Calculated properties

Formula; Case; Method; Remark; Quadrupole coupling C_Q of ²H [MHz]; Field-gradient asymmetry η
amorphous InGaZnO4; "H atom (of a hydroxyl; nearest O at 0.992 and 1.68 Å; its O has Zn at 2.04 Å (which has 4 O), In at 2.10 Å (4 O)) at interstitial H (charge -1; as a hydroxyl; nearest metals Zn at 2.6 Å, Ga at 2.7 Å, In at 2.7 Å, Zn at 2.8 Å and Ga at 2.8 Å)"; r²SCAN; "such values missed their lab check, which had only other elements; a learned potential made the glass; metals trap two of the electrons, and in HSE06 such forms are almost never as stable as charge +1"; 0.209; 0.06